Calculated properties

compound & space group & case & theory & remark & result \\
\hline
TaVNb2S8 & - & sheet & PET-OMat-S (machine-learned potential) & - & energy of mixing from TaNbS4 and VNbS4 as such sheets -4.965 meV/atom \\
C2SiZr & P3m1, No. 156 & - & HSE06@PBE & - & calculated widest gap near the Fermi level 1.533 eV; calculated gap between filled and empty levels 1.533 eV \\
CoFe & Cmmm & (010) surface, 15.9 Å film & DFT-PBEsol & - & density of states within about 0.2 eV of the Fermi level 0.949 states/eV per atom; spin polarisation near the Fermi level -64.16 %; largest spin moment on one atom 2.780 μB \\
ordered Sc0.5In0.5N & P3m1, No. 156 & - & r²SCAN+D3(BJ)-ATM & - & formation energy -1.0 eV/atom \\
InN6Sc5 & C2/m, No. 12 & neutral v_N defect (next to 1 In and 5 Sc), 24-atom simulation cell & DFT-PBEsol & - & mean outward shift of the defect site's first shell of neighbours 0.045 Å; largest shift of a host atom 0.238 Å \\
HfN3Zr2 & Immm, No. 71 & - & DFT-PBE & - & formation energy -1.8 eV/atom \\
ordered PdSi0.5Ge0.5 & P21, No. 4 & - & PW91 & doubtful: it includes the strain energy of another functional's geometry & energy of mixing from PdSi and PdGe in the P213 structure -2.156 meV/atom \\
O4TiV & I-4m2, No. 119 & - & DFT-PBE & - & density of states within about 0.4 eV of the Fermi level 0.432 states/eV per atom; spin polarisation near the Fermi level 92.91 %; largest spin moment on one atom 1.112 μB \\